formula & symmetry & system & functional & calculated E_gap [eV] \\
\hline
PbHg4S3Se2 & C2/m & on the lattice of PbCd4S3Se2 & HSE & 0.00 \\
Al2YLaO6 & Imm2 & - & r2SCAN+rVV10 & 4.63 \\